Computed values

## Ba2TiSe4 (space group P21/m), (10-1) surface, ending in Ba over Se, from the bulk band edges
DFT-HSE06 results
ionization potential (IP): 4.75 eV

## TlPd2Se3 (space group P-3m1), neutral vacant Tl site, Tl-rich growth conditions
DFT-r2SCAN results
formation energy E_f: 1.20 eV

## tetragonal double perovskite Sr2GaSbO6, Sb-site Si
r²SCAN with HSE06 band edges results
remark: further charges may be stable
ε(0/-) − Ev: 1.40 eV
Ec − ε(0/-): 1.84 eV

## AuAsOS (space group P21), N on O's site, site 2a at 0.3 0.63 0.62, in the growth that favours it most
r²SCAN with HSE06 band edges results
remark: further charges may be stable
formation energy for EF in the middle of the band gap: 2.32 eV

## Mg2GeSiN4 (space group Pmn21), neutral vacant Ge site, Ge-rich growth conditions
DFT-r2SCAN results
remark: ends as N on Ge's site beside a vacancy of N
Δμ_tot: 0.0 Bohr magnetons

## Zn0.857Ge0.143Te (space group F-43m), random mixed crystal
r²SCAN+rVV10 results
mixing energy: 16.4 meV per atom
solid-solution interaction parameter W: 0.269 eV per shared site
ρ_calc: 5.58 g/cm³
V/V_Vegard − 1: -1.3 %

## Ge3O4 (space group P42/mbc), O-site C, 8h site at (0.1, 0.62, 0)
DFT-HSE06 results
remark: further charges may be stable
ε(0/-) − Ev: 1.02 eV
Ec − ε(0/-): 2.16 eV
ε(-/2-) − Ev: 1.34 eV
Ec − ε(-/2-): 1.84 eV

## CaMnCl6 (space group C2)
r²SCAN+U+rVV10 results
shortest Mn–Cl distance: 2.29 Å
shortest Ca–Cl distance: 2.70 Å